First-principles data

Task: estimate the GGA-PBEsol result for ilmenite NiTiO3(0001) (space group R-3) (18.1 Å slab).
Answer: specific surface energy 1.52 J/m²

Task: estimate the BLYP result for Co2AsI(11-20) (space group P-6m2) (10.8 Å slab).
Answer: average DOS within approximately ±0.2 eV of the Fermi level 1.020 states/eV per atom

Task: estimate the PBE+D3(BJ) result for a neutral missing S atom in TiSeS (space group P-3m1) (24-atom supercell).
Answer: average outward movement of the atoms coordinating the defect site 0.167 Å and largest displacement magnitude among host-lattice atoms 0.172 Å

Task: estimate the PBEsol+D3(BJ) result for the (010) surface of AgCu4Al5 (space group Cm) (4.1 Å film) (remark: doubtful: it includes the strain energy of another functional's geometry).
Answer: specific surface energy 1.90 J/m²

Q: What does PW91 give for PdNiAgIn2(11-20) (space group P3m1) (8.7 Å slab)?
A: The WF is 4.17 eV.

Task: estimate the rSCAN result for RhAl3(111) (space group Pm-3m) (17.7 Å slab).
Answer: average DOS within approximately ±0.2 eV of the Fermi level 0.252 states/eV per atom

Task: estimate the HSE06@PBE result for InAlPAs(11-20) (space group R3m) (8.1 Å slab).
Answer: ionization potential 5.67 eV

Q: What does r²SCAN give for Mg5Cd2Se7 (space group Immm)?
A: The CBM effective mass is 0.36 m0.

Q: What does PW91 give for CsCl-type LiAg(110) (6.7 Å slab) (remark: doubtful: it includes the strain energy of another functional's geometry)?
A: The specific surface energy is 0.65 J/m².

Task: estimate the LDA result for a neutral F interstitial in Sn3Ge5 (space group R3m) (32-atom supercell).
Answer: average DOS within approximately ±0.4 eV of the Fermi level 0.116 states/eV per atom

Task: estimate the GGA-PBE result for an In atom occupying a Sn lattice site in a sheet of SnO (doped with 25% indium) (remark: doubtful: the average over energy may be far from the value at the Fermi level itself, and can even change the other way).
Answer: average DOS within approximately ±0.4 eV of the Fermi level 0.355 states/eV per atom

Q: What does SevenNet-l3i5+D3(BJ) (machine-learned potential) give for LaYI6 (space group R3)?
A: The mean atomic volume is 42.6 Å3/atom.

Q: What does r²SCAN+D4 give for a neutral Cd self-interstitial in Cd3SSeTe (space group P3m1) (biaxial ε∥ = -1.5%, (0001) plane in the ordered lattice's basis, cell size 24 atoms)?
A: The calculated energy gap between occupied and unoccupied states is 0.000 eV.

Q: What does r²SCAN give for a neutral Ge interstitial in Pt2GeSi (space group Pmc21) (32-atom cell, from the pure elements)?
A: The ΔEf is 4.08 eV.

Q: What does r²SCAN give for a neutral In-on-Ni antisite in Ni2MnIn (space group Fm-3m) (32-atom cell)?
A: The average DOS within approximately ±0.4 eV of the Fermi level is 0.552 states/eV per atom, the DOS spin polarization near EF is -35.49 %, the net μ_spin per cell is 37.12 μB and the largest single-site spin moment (m_max) is 3.909 μB.

Task: estimate the r²SCAN result for CsRbAl2As2O7 (space group Imm2).
Answer: average bond length from Rb to its 5 closest atoms 3.000 Å

Q: What does GGA-PBEsol give for Sn2Si4C3Ge3 (space group Cm)?
A: The mean atomic volume is 16.7 Å3/atom.

Task: estimate the GGA-PBEsol result for GaAl3(100) (space group P2_1/m) (13.3 Å slab).
Answer: average DOS within approximately ±0.2 eV of the Fermi level 0.415 states/eV per atom

Q: What does GGA-PBE give for B11 TiCu(001) (11.8 Å slab)?
A: The average DOS within approximately ±0.2 eV of the Fermi level is 1.139 states/eV per atom.

Task: estimate the GGA-PBEsol result for InGa3P2Sb2 (space group Fmm2).
Answer: B0 61 GPa

Q: What does optB88-vdW give for a Cl atom occupying a S lattice site (site 3 of 3) in TaWS3Te (space group P3m1) (doped with 16.7% chlorine) (remark: doubtful)?
A: The average DOS within approximately ±0.4 eV of the Fermi level is 0.215 states/eV per atom.

Task: estimate the GGA-PBEsol result for MgCdSnGeO6 (space group R3).
Answer: harmonic mean of the directional hole effective masses 1.947 m0, GH 87.23 GPa, Hill-averaged Young's modulus 224.9 GPa, stiffness matrix element C11 319.9 GPa, stiffness matrix element C12 135.2 GPa and stiffness matrix element C13 110.6 GPa

Task: estimate the GGA-PBEsol result for InAl2GaAs2Sb2 (space group Pm).
Answer: mixing energy relative to InGa3As2Sb2 and InAl3As2Sb2 in the Pm structure 3.592 meV per atom

Q: What does PET-OMat-S (machine-learned potential) give for a Bi atom occupying a Ge lattice site (site 2 of 2) in Ge2Sb2Te5 (space group Cm) (1 of 8 replaced)?
A: The substitution energy is -0.15 eV.

Task: estimate the HSEsol result for Hg2SeTe(11-20) (space group P3m1) (9.1 Å slab).
Answer: electron affinity (EA) 4.56 eV

Q: What does GGA-PBEsol give for a neutral missing Ta atom in Ta2O5 (space group Cmmm) (28-atom supercell) (remark: doubtful: the moment doesn't fit the electron count, so bands are partly filled on this k-mesh)?
A: The net μ_spin per cell is 1.688 μB and the largest single-site spin moment (m_max) is 0.562 μB.

Task: estimate the GGA-PBEsol result for an As atom occupying a Si lattice site (site 7 of 7) in Sn3Si7 (space group R3m) (doped with 4.76% arsenic).
Answer: length of lattice vector a 4.096 Å, c lattice constant 49.72 Å, mean dopant-site bond length (CN = 4) 2.515 Å and relative change in volume per atom 0.292 %

Task: estimate the HSE06@PBE result for the (10-11) surface of ilmenite-type LiNbO3 (space group R-3) (13.0 Å film).
Answer: electron affinity (EA) 3.02 eV
Experimentally, LiNbO3 (R3c) has an electron affinity of 1.5 eV.

Task: estimate the GGA-PBEsol result for a nanosheet of Ge3H (F substitution at the outermost H sites).
Answer: electron affinity (EA) 6.87 eV

Q: What does PBE+D3(BJ) give for a nanosheet of Ti5AlI2 (space group I4/mmm) (1 monolayer)?
A: The energy of cleavage is 0.44 J/m².

Q: What does GGA-PBEsol give for a neutral missing La atom in LaAlO3 (space group Imma) (40-atom supercell)?
A: The average outward movement of the atoms coordinating the defect site is 0.096 Å and the largest displacement magnitude among host-lattice atoms is 0.304 Å.

Task: estimate the MACE-MPA-0+D3(BJ) (machine-learned potential) result for S substituting for P (next to 1 Al and 3 B) in Al3B2P5 (space group Cm) (1 in 15).
Answer: substitution energy -0.58 eV